Crystal; Symmetry; Method; Remark; Energy of mixing from PtNiAgAl3 and PtNiIrAl3 in the P4mm structure [meV/atom]
Pt2Ni2AgIrAl6; I4mm; LDA; doubtful: it includes the strain energy of another functional's geometry; 14.01